First-principles data

Mg-doped GaN (10^15 cm⁻³) grown at 1100 °C with an anion share of 1
functional: HSE (33% exact exchange)
E$_A$ − E$_V$: 0.461 eV